{"compound": "CH3CH2C(O)CHCHC adsorbed on Rh(211)", "method": "rev-vdW-DF2", "shortest bond from adsorbate C to surface Rh [Å]": 1.94, "shortest bond from adsorbate O to surface Rh [Å]": 2.13, "longest C-C bond length within the adsorbate [Å]": 1.52, "C-O bond length within the adsorbate [Å]": 1.36}